Calculated properties

formula  space group  case  method  remark  result
gas-phase reaction TiEt(OMe)3 → Ti(OMe)3 + Et  -  -  a collision-limit estimate on r²SCAN-D4//PBE0-D3(BJ)  not checked against measurements  log₁₀ of the upper-bound high-pressure-limit rate coefficient in s⁻¹ at 200 °C -4.2; log₁₀ of the upper-bound high-pressure-limit rate coefficient in s⁻¹ at 300 °C 0.1; log₁₀ of the upper-bound high-pressure-limit rate coefficient in s⁻¹ at 400 °C 3.0
adsorbed CH₃OH on Me-amd-precovered (2.5 nm⁻²) Ir(111)  -  1.61 nm² cell, Me-amd: N,N'-dimethylacetamidinate  optB88-vdW//rev-vdW-DF2  the same calculation in rev-vdW-DF2 missed its lab check on clean surfaces; the clean surface's cell may differ in width; it binds differently on the clean surface  E_ads − E_ads(clean surface), positive if weaker -0.08 eV
rock-salt MgO with 4 Sc for Mg and 2 Mg vacancies in 16 formula units  -  lowest arrangement found, stress-free, space group C2/m, pseudocubic axes a ≤ b ≤ c  DFT-LDA  not checked against measurements  cell length a 4.222 Å; lattice parameter b 4.222 Å; lattice parameter c 4.225 Å; volume per formula unit 18.82 Å3; maximum deviation from 90° of the angles between lattice vectors 0.4 °
(2×1)-reconstructed Si(100) surface with each dimer atom capped by a single F  -  etch step F2(g) → F (on a further Si) + F (on the site's neighbour Si and the site's own Si), with the surface's Si-Si (the named bond) parted (the first reaction of F2 near the Si-Si back bond of (*Si)2(*SiF)SiF; biaxially strained by -2%), cell area 1.14 nm²  transition-state theory on RPBE//r²SCAN+rVV10  r2SCAN+rVV10 missed its lab check on barriers; another bond may react more easily  common logarithm of the rate in s⁻¹ per empty site for crossing the barrier from the gas at 1 Torr and 25 °C -0.6; common logarithm of the rate in s⁻¹ per empty site for crossing the barrier from the gas at 1 Torr and 250 °C 1.2; common logarithm of the rate in s⁻¹ per empty site for crossing the barrier from the gas at 1 Torr and 600 °C 2.3
the reaction Ta(CH3)3Cl2* + Al* → Ta(CH3)3Cl* + AlCl* on Al-terminated Al3Ta(110) precovered with 17.2 Al per nm²  -  1.4 nm² cell  harmonic transition-state theory on RPBE//rev-vdW-DF2  a lower path, on which other bonds change too, may exist; may be too fast, as any rise to the separated fragments isn't counted  log10 of the forward rate constant in site⁻¹ s⁻¹ at 200 °C and unit coverages 0.9; log10 of the forward rate constant in site⁻¹ s⁻¹ at 300 °C and unit coverages 2.7; log10 of the forward rate constant in site⁻¹ s⁻¹ at 400 °C and unit coverages 4.0
atomic chlorine adsorbed on the Si-terminated (10-12) surface of NbSi₂ with 7.8 preadsorbed CH₃O per nm²  -  supercell area of 1.53 nm²  rev-vdW-DF2  the surface itself rearranges; the layer rearranges into a higher form than its reference, and a lower one may exist  Bader net charge Q_ads -0.62 e; change in work function due to adsorption 0.19 eV; harmonic ν_max of the adsorbate 217 cm-1
m-ZrO₂  -  As replacing O (AsO), at the O site with 3 Zr neighbors (average distance 2.09 Å), spin moment 1 μB in the +6 charge state and 0 μB in the +5 charge state, with the +5 charge state in a metastable structure  HISS  it has rearranged away from the named sites; one charge is never the lowest (negative U); an unsure charge correction; the host also self-traps holes; such barriers missed their lab check, and real ones can be far lower  classical activation energy for hole capture at charge +5, from the CC diagram 0.00 eV; Marcus barrier for hole capture in charge state +5 0.00 eV
diamond (C)  -  Ge-B pair (GeC–BC), lowest-energy configuration for each charge state  HSE06 hybrid DFT  the pair may not be bound  trace of the relaxation volume tensor for q = -1, E_F at the VBM 12.5 Å3; relaxation volume ΔV_rel of the -1 charge state, Fermi energy at the conduction band edge 11.6 Å3; sensitivity of the defect formation energy to biaxial tensile strain in the (001) plane, charge state -1, electron chemical potential at the VBM -645 meV/%; lowest slope of formation energy vs. tensile strain among defect orientations, uniaxial stress along [110], charge -1, Fermi level at the valence band maximum -320 meV/%; formation energy change per unit tensile strain under [110] uniaxial stress, highest value over orientations, q = -1, E_F at the valence band maximum -318 meV/%
gas-phase ligand exchange Rh(hfac)(CO)2 + Si2H6 → RhH(CO)2 + CF3C(O)CHC(CF3)OSiH2SiH3  -  hfac: hexafluoroacetylacetonate  PW6B95-D3(BJ)//ωB97X-D3(BJ)  not checked against measurements  enthalpy of the singlet transition state for step 1 of 2 relative to the separated reactants at 298 K 54.4 kJ mol⁻¹
HfCp2Cl2 adsorbed on Si-terminated HfSi(210) (axes b < c < a)  -  -  rev-vdW-DF2  -  shortest Hf–Si bond length between adsorbate and surface 2.92 Å; shortest Cl–Hf bond length between adsorbate and surface 2.53 Å; longest Hf–C bond in the adsorbed species 2.55 Å; d_max(C-C) within the adsorbate 1.43 Å; longest Hf–Cl bond in the adsorbed species 2.69 Å
clean α-Al₂O₃(0001)  -  surface Al atom (bonded to 3 O, and to Cl of the adsorbate; 0.3 Å above the adsorbate-free surface's top heavy atom; one of 3 alike) beside intact adsorbed NbCl5, surface coverage 0.73 nm⁻²  r²SCAN+rVV10  at best metastable, as a reacted form is lower  shortest Al–O bond 1.70 Å; longest Al–O bond length 1.80 Å; Al(surface)-Cl(adsorbate) bond distance 2.22 Å
product complex of the gas-phase reaction Ru(EtCp)(dmpd) + Si(NH2)4 → Ru(dmpd)(NH2) + Si(NH2)3(cyclo[C(CH2CH3)CHCHCHCH])  -  singlet; second reactant: a molecular model of an amino group; surface modeled: silicon nitride; dmpd: 2,4-dimethylpentadienyl  r²SCAN-D4//ωB97X-D3(BJ)  not checked against measurements  ΔH(298 K) relative to separated reactants 140.4 kJ mol⁻¹
gas-phase dissociation VCl3(NHtBu)⁺ → VCl3 + NHtBu⁺ (rearranged)  -  -  ωB97M-V//ωB97X-D3(BJ)  not checked against measurements; the double hybrid and the other functionals disagree; the ion is at best metastable  ΔE of dissociation at 0 K -0.92 eV
Ta substituted for Cu at the (211) twin boundary of the θ phase CuAl₂  -  solute coverage 2.71 atoms/nm²  r²SCAN + Landauer transport  this method missed its lab check on pure metals' clean boundaries; may include another fault beside the boundary; a lower, rearranged form isn't counted; the solute changed the boundary's structure; may not be converged  change in specific resistance relative to the clean grain boundary 0.269 fΩ m²; ASR (area-specific resistance) 1.18 fΩ m²; average electron reflection coefficient 53.0 %; Landauer conductance per unit area 0.4478 ×10¹⁵ S/m²
single Ge atom adsorbed on clean InAs(110)  -  -  HSE06//r²SCAN+rVV10  the same calculation in r2SCAN+rVV10 missed its lab check on barriers  lowest hopping diffusion barrier 0.493 eV; ΔE_hop, second easiest direction 0.877 eV
unsupported 2-cation-layer (111) slab cleaved from ferroelectric o-Hf₀.₅Zr₀.₅O₂ (Pca21)  -  P ∥ c, alternating Hf/Zr planes, 4 H₂O(ads) per face and 1 H⁺ moved (P+ face → P− face) per 45 Å²  one-shot HSE06 on r²SCAN+rVV10 orbitals and geometries  not checked against measurements; some molecules are loosely bound and turn easily; sensitive to the arrangement of H; the k-mesh can miss a band edge  electron affinity from the bulk CBM at the negative polar surface 0.38 eV
Ta-doped Zn₂SnO₄ (P₄₁₂₂), 6.25% Ta_Zn, 1.5×10²¹ cm⁻³  -  ordered array of neutral impurities, 6 nearest-neighbor O, pure host's r2SCAN lattice, local symmetry 1, spin-orbit coupling neglected  r2SCAN meta-GGA  not checked against measurements; its carriers are neither clearly free nor bound  Ē_d,maj − E_V of the lowest Ta d level in the CB 3.12 eV; E_d,min − E_V for the lowest majority-spin Ta d level in the conduction band 3.07 eV; top of the lowest tantalum d level, majority spin, in the conduction band, above the valence band edge 3.22 eV; fractional occupation of the lowest-energy majority-spin Ta d level in the CB 72 %; share on Ta of the lowest majority-spin Ta d level in the conduction band 68 %
baddeleyite-type HfO₂  -  W-Si pair (WHf–SiHf), charge -1, spin 1/2, about C1 symmetry, nucleus: W with 7 O at 2.04 to 2.18 Å, part of the defect and with the most spin  r²SCAN on HSE06 geometries  may be spin-contaminated  N↑ − N↓ in the atom's Voronoi cell 1.455 electrons
(101)-oriented alpha-cristobalite SiO₂ with 4.9 Q3 Si-OH surface sites per nm²  -  band of the symmetric N-C stretch of CH3 bonded to N (3 modes per cell) at the reacting site after the step Mg-O-H* + Hf(NMe2)4 → Mg-O-Hf(NMe2)3* + HNMe2 (earlier: MgCp2 binds at O-H and loses Cp as CpH, then H2O replaces the grafted group's Cp with OH, releasing CpH), 1.6 nm² surface cell  r²SCAN+rVV10  such values missed their lab check in r2SCAN+rVV10; the product may have lower forms  harmonic frequency ω of the band's lowest-frequency mode 936 cm-1; max. harmonic freq. in the band 983 cm-1; harmonic vibrational wavenumber for light polarised along the surface normal 975 cm-1; ν̃_harm for in-plane polarised light 957 cm-1
β-Si₃N₄(0001) with surface densities of 6.0 nm⁻² for NH₂ and 6.0 nm⁻² for NH  -  band of the antisymmetric N-H stretch of weakly hydrogen-bonded NH2 bonded to Hf and Si (the higher in wavenumber of 2 such; one mode per cell) at the reacting site before the step N-HfCl(NH2)2* + NH3 → N-Hf(NH2)3* + HCl (earlier: HfCl4 binds at N-H and loses Cl as HCl, then NH3 replaces the grafted group's Cl with NH2, releasing HCl (twice)), 1.5 nm² surface cell  r²SCAN+rVV10  such values missed their lab check in r2SCAN+rVV10  wave number (harmonic) 3597 cm-1; vibrational wavenumber in the harmonic approximation with hydrogen exchanged for deuterium 2653 cm-1
amorphous Ga-Zn oxide (Ga:Zn = 2:1)  -  O atom (bonded to 2 Ga and 1 Zn; 2.83 Å from the defect) at interstitial H (charge -1; as a hydroxyl; nearest metals Ga at 2.4 Å, Zn at 2.7 Å, Ga at 2.8 Å, Ga at 3.0 Å and Ga at 3.0 Å)  r2SCAN meta-GGA  such values missed their lab check; a learned potential made the glass; metals trap two of the electrons  ¹⁷O QCC (C_Q) 5.70 MHz; quadrupole asymmetry parameter η 0.39
SiH₄ adsorbed on the CH₃-precovered, Si-terminated C54-TiSi₂(111) surface (10.3 CH₃/nm²)  -  supercell area of 1.36 nm²  optB88-vdW//rev-vdW-DF2  the same calculation in rev-vdW-DF2 missed its lab check on clean surfaces; the surface itself rearranges; a pose with a barely broken bond is lower; an adsorbed state may be short-lived; the layer has a lower arrangement that the search missed; may include a further rebuilding of the surface  E_ads − E_ads(clean surface), positive if weaker -0.06 eV
InGaZnO₄  P2/m, monoclinic  Ir replacing Ga (IrGa), Ga and Zn ordered in rows, charge 0, spin 1, about Cs symmetry, nucleus: In with 6 O at 2.16 to 2.25 Å, 3.72 Å from the atom with the most spin  HSE06 hybrid DFT  the isotropic part lacks core polarization  Fermi contact hyperfine parameter a of ¹¹⁵In 2.99 MHz; ¹¹⁵In dipolar hyperfine coupling T (A∥ = A_iso + 2T) 0.43 MHz
amorphous indium gallium zinc oxide with an atomic ratio of In:Ga:Zn = 2:1:3  -  O atom (bonded to 2 Ga and 2 Zn; 2.83 Å from the defect) at an O vacancy (charge 0; the missing O was bonded to 1 In, 1 Ga and 1 Zn; nearest metals Ga at 1.7 Å, Zn at 1.7 Å, In at 2.2 Å, In at 3.0 Å and Zn at 3.3 Å)  r2SCAN meta-GGA  not checked against measurements; a learned potential made the glass; with the core hole its sign may differ  O 1s XPS binding energy shift (initial-state approximation) referenced to the mean of all O sites in the defect-free film -0.06 eV; initial-state chemical shift of the O 1s XPS binding energy from the same atom's defect-free value -0.11 eV
interstitial H in non-crystalline In-Sn oxide of metal ratio In:Sn = 5:1  -  155-atom supercell, sample 3  HISS + transition-state theory with r²SCAN prefactors  a learned potential made the glass; the activation energy is too high, to judge by measurements on In-Ga-Zn oxides  base-10 logarithm of the defect diffusivity in cm²/s at 100 °C in the +1 charge state -20.4; base-10 logarithm of the defect diffusivity in cm²/s at 200 °C in the +1 charge state -16.2; base-10 logarithm of the defect diffusivity in cm²/s at 300 °C in the +1 charge state -13.4; base-10 logarithm of the defect diffusivity in cm²/s at 400 °C in the +1 charge state -11.5
W  Pm-3n, cubic  Au in solid solution  optB86b-vdW on r²SCAN geometries  the same calculation in r2SCAN missed its lab check on differences between solutes  equilibrium activation enthalpy of vacancy-assisted diffusion, with its most stable site as the zero of energy 6.40 eV
hydroxylated anatase TiO2(001), with 4.7 terminal OH per nm²  -  surface Ti atom (bonded to 6 O; 1.5 Å below the adsorbate-free surface's top heavy atom) beside intact adsorbed MoF6, coverage 0.78 per nm²  PBEsol ΔSCF on r²SCAN+rVV10 geometries  its lab check passed, but had no case like this; the real surface's full reconstruction is left out; at best metastable, as a reacted form is lower; less sure for a transition metal in a compound  XPS chemical shift of Ti 2p3/2 from the substrate component -0.01 eV
one H substituting for O in amorphous In-Ga-Sn oxide (In:Ga:Sn = 4:1:1)  -  site average  HSE06 + transition-state theory with r²SCAN prefactors  a learned potential made the glass; not checked against measurements; in r2SCAN it would probably ionise first at some sites  log10 of the hop rate (s⁻¹) for the lowest-barrier H jump between metal atoms, charge state +1, 100 °C -11.5; log10 of the hop rate (s⁻¹) for the lowest-barrier H jump between metal atoms, charge state +1, 250 °C -4.5; log10 of the hop rate (s⁻¹) for the lowest-barrier H jump between metal atoms, charge state +1, 400 °C -0.5
GaN  -  Be-Fe pair (Beᵢ–Fe(Ga)), charge +1, Cs symmetry, local vibrational mode: the 7th highest of 7, in a phonon gap  r2SCAN meta-GGA  its lab check passed, but had no case like this  harmonic ¹⁴N → ¹⁵N isotope shift for an N atom 1.79 Å from the defect Be atom -5.9 cm-1
monoclinic (P21/c) HfO2 with La on 12.5% of the cation sites and compensating vacancies on 3.12% of the O sites, with the dopants clustered on neighbouring sites  -  stress-free, Hf28La4O62 cell  r²SCAN+rVV10  -  mean La bond length 2.391 Å; mean O bond length 2.135 Å
La₂Si₂O₇ in the amorphous state  -  reaction Si-O + HF → Si-F + H-O of one molecule with one Si-O bond, for cleavage of one typical Si–O bond of length 1.6 Å, Si center bound to 4 O, departing O bound to 1 Si and 2 La, angles at O of 124° and 134° to the bond  PBE0-D3(BJ) on r²SCAN+rVV10 geometries  a learned potential made the glass  calculated band gap E_g at Γ of the pristine host (no molecule present) 6.96 eV
Hf  P6₃/mmc, hexagonal  Sc substitutional (ScHf)  r2SCAN meta-GGA  not checked against measurements  dissolution energy of Sc, referenced to bulk Sc -0.10 eV